Calculated properties

- InGaAl2Sb4 [P3m1]: DFT-PBEsol (remark: doubtful) elastic constant C44 18.17 GPa, Poisson's ratio (Hill average) 0.324, Vickers hardness (empirical estimate) 2.942 GPa, longitudinal speed of sound in a polycrystal 3.891 km/s, transverse speed of sound in a polycrystal 1.984 km/s, elastic Debye temperature 212.0 K